Simulation summary

## Zr₆RuSb₂ (P-62m)
r2SCAN results
avg. Im ε_inter for λ from 800 to 2500 nm: 37

## Ba₂Pt₅Au₁₂ (R-3m)
r2SCAN results
avg. Im ε_inter for λ from 800 to 2500 nm: 29

## La₄NiPt₃ (Pmm2)
r2SCAN results
avg. Im ε_inter for λ from 800 to 2500 nm: 17

## Zr₃Pd₇Si₄ (C2/m)
r2SCAN results
avg. Im ε_inter for λ from 800 to 2500 nm: 41